Computed values

Calculations on orthorhombic Al₆Os₂FeTi₂Hf in Imm2, no. 44 with HISS yield a ΔH_mix relative to HfTi₂Os₃Al₆ (Imm2) and HfTi₂Fe₃Al₆ (Imm2) of -16.39 meV/atom.